Computed values

compound & system & theory & remark & r(Mo···N) of the scissile bond in the transition structure [Å] & imaginary frequency of the transition state (magnitude, rigid slab) [cm⁻¹] & net Bader charge of the adsorbate at the transition state [e] & zero-point energy contribution to the forward activation barrier [eV] \\
\hline
Mo((CH$_{3}$)$_{3}$CN)2(N(CH$_{3}$)$_{2}$)2* → Mo((CH$_{3}$)$_{3}$CN)2(N(CH$_{3}$)$_{2}$)* + N(CH$_{3}$)$_{2}$* on Mo(321) at an O precoverage of 7.8 nm⁻² & 1.67 nm² surface supercell & rev-vdW-DF2 & the layer rearranges into a higher form than its reference, and a lower one may exist & 2.89 & 147 & -1.31 & -0.01 \\